Calculated properties

Calculations on the reaction H2O(g) → O(surface) + H2(g) on O/NiSi(010) (coverage 3.5 atoms nm⁻², clean starting surface, Pnma cell with b shortest) (in-plane supercell area: 1.13 nm2) with r²SCAN+rVV10 (remark: not checked against measurements; a rebuilt layer, which a real surface needn't reach; the starting surface has a lower form) yield a coverage-averaged reaction energy, 0 → this coverage of -1.40 eV. With LC-ωPBE-D3(BJ)/SMD//B3LYP-D4, we obtain for the aqueous cleavage of the Si-N bond of Si(NH2)3-N(SiH3)2 (a cluster model of silicon nitride) by water (helped by acetic acid) (3 further explicit waters, etchant at 1 mol/L, associative path) (remark: this method missed its lab check; no saddle was found, so a constrained structure stands in for it) a first transition-state free energy referenced to the reactants at infinite separation (silicon–oxygen bond formation, 25 °C) of 20.0 kJ/mol.